- HfMo in Cmme, no. 67, with the lattice vectors of TiMo: r²SCAN density of electronic states g(E) within roughly 0.2 eV on either side of the Fermi level 0.956 states/eV per atom, avg. Fermi velocity v_F 4.488 10⁵ m/s
- PdNO2F6 in Cmmm, no. 65, external pressure of 1.5 GPa: rVV10 density of electronic states g(E) within roughly 0.2 eV on either side of the Fermi level 0.620 states/eV per atom, spin polarisation in the vicinity of the Fermi level -62.04 %, maximum spin magnetic moment on a single atom 0.348 μ_B
- ZnCuTeF in P4/nmm, no. 129: HSE06 density of electronic states g(E) within roughly 0.2 eV on either side of the Fermi level 0.203 states/eV per atom
- TiAgGa in P4/nmm, no. 129: r2SCAN+SOC density of electronic states g(E) within roughly 0.2 eV on either side of the Fermi level 0.654 states/eV per atom